{"compound": "WMoS2Te2", "space_group": "#187", "system": "-0.8% (0001) biaxial strain", "method": "r2SCAN+rVV10", "theoretical band gap [eV]": 0.00}
{"compound": "cubic perovskite potassium metaniobate", "method": "PBE0", "theoretical band gap [eV]": 3.48}